Simulation summary

Task: estimate the MACE-MPA-0 (machine-learned potential) result for trigonal InGaP2 [P3m1, trigonal] (+1.5% (0001) biaxial strain).
Answer: volume 24.4 Å³/atom

Q: What does r²SCAN+rVV10 give for rhombohedral PbNS3 [R-3, rhombohedral]?
A: The formation energy is 0.10 eV/atom.